With r2SCAN, we obtain for Cu₅W [C2/m, No. 12] a crystallographic density Dx of 11.27 g/cm^3, an average distance from each atom to its closest neighbor of 2.461 angstrom, a unit-cell edge length a of 8.263 angstrom, a lattice parameter b of 4.223 angstrom, a c of 5.129 angstrom and a conventional-cell β of 124.3 °.

With r2SCAN, we obtain for Na2HgBr3Cl [Cm] a crystallographic density Dx of 4.141 g/cm^3, an average distance from each atom to its closest neighbor of 2.717 angstrom, a lattice parameter b of 4.165 angstrom and an average Na-site bond length (7 nearest neighbors) of 3.178 angstrom.

With r2SCAN, we obtain for Mg₂SrSi₂ [I4/mmm, No. 139] a crystallographic density Dx of 2.833 g/cm^3, an average distance from each atom to its closest neighbor of 2.755 angstrom, a unit-cell edge length a of 4.495 angstrom, a c of 11.16 angstrom and an average Sr-site bond length (16 nearest neighbors) of 3.494 angstrom.

Calculations on Sc2NbSiO7 [Cm] with r2SCAN yield a crystallographic density Dx of 3.827 g/cm^3, an average distance from each atom to its closest neighbor of 1.805 angstrom, a unit-cell edge length a of 6.502 angstrom, a lattice parameter b of 8.752 angstrom, a c of 5.026 angstrom and a conventional-cell β of 101.5 °.

Calculations on Au₂BaBP [I4mm, No. 107] with r2SCAN yield a crystallographic density Dx of 8.310 g/cm^3, an average distance from each atom to its closest neighbor of 2.257 angstrom, a unit-cell edge length a of 4.215 angstrom, a c of 12.89 angstrom and an average Au-site bond length (4 nearest neighbors) of 2.601 angstrom.

With r2SCAN, we obtain for Sn₃PtS₇Se [R3m, No. 160] a crystallographic density Dx of 5.039 g/cm^3, an average distance from each atom to its closest neighbor of 2.485 angstrom, a unit-cell edge length a of 7.436 angstrom, a c of 17.64 angstrom and an average Pt-site bond length (6 nearest neighbors) of 2.404 angstrom.

Calculations on HfPtSSe3 [P3m1] with r2SCAN+D3(BJ) yield a crystallographic density Dx of 7.773 g/cm^3, an average distance from each atom to its closest neighbor of 2.545 angstrom, a unit-cell edge length a of 3.694 angstrom, a c of 11.62 angstrom and an average Hf-site bond length (6 nearest neighbors) of 2.605 angstrom.

Calculations on InAgC₄P₂N₂ [Cmm2, No. 35] with PBEsol yield a crystallographic density Dx of 2.013 g/cm^3, an average distance from each atom to its closest neighbor of 1.513 angstrom, a unit-cell edge length a of 8.817 angstrom, a lattice parameter b of 10.14 angstrom, a c of 6.656 angstrom and an average In-site bond length (4 nearest neighbors) of 2.149 angstrom.

Calculations on PbGe2SSeTe [I4mm] with r2SCAN yield a crystallographic density Dx of 6.261 g/cm^3, an average distance from each atom to its closest neighbor of 2.669 angstrom, a unit-cell edge length a of 4.148 angstrom, a c of 18.22 angstrom and an average Ge-site bond length (6 nearest neighbors) of 2.963 angstrom.

Calculations on pyrite-type ZnSe2 [Pa-3] with r2SCAN yield a crystallographic density Dx of 5.910 g/cm^3, an average distance from each atom to its closest neighbor of 2.462 angstrom, a unit-cell edge length a of 6.308 angstrom and a mean distance between the Se site and its first-shell neighbors of 2.367 angstrom. As measured, it has a = 6.29 Å (pyrite, synthesized under high pressure).

Calculations on Ga₂Cu₃ScO₆ [P3̄m1, No. 164] with r2SCAN yield a crystallographic density Dx of 5.669 g/cm^3, an average distance from each atom to its closest neighbor of 1.887 angstrom, a unit-cell edge length a of 3.049 angstrom, a c of 17.14 angstrom and an average Ga-site bond length (6 nearest neighbors) of 2.014 angstrom.

Calculations on In3AlBi4 [Pm] with r2SCAN yield a crystallographic density Dx of 6.796 g/cm^3, an average distance from each atom to its closest neighbor of 2.842 angstrom, a unit-cell edge length a of 7.733 angstrom, a lattice parameter b of 4.692 angstrom, a c of 8.132 angstrom and a conventional-cell β of 90.01 °.